First-principles data

* O5PTa [P4/nmm]: DFT (PBEsol) static permittivity 12.7
* Ba2O5Sc2 [P4/mmm]: r2SCAN+D3(BJ) static permittivity 24.5